Calculated properties

Formula, Space group, Case, Method, Remark, Electron effective mass m* [m_e]
NbInC2, P63mc, -, r2SCAN meta-GGA, -, 0.43
ScBN2, P3m1, on the lattice of InBN2, vdW-DF, doubtful, 1.17
MoWSe4, P-3m1, at p = 3 GPa, DFT-LDA, -, 0.49
Re2O4Cl5, P1, +0.75% equibiaxial strain in (001), DFT (PBEsol), doubtful, 3.82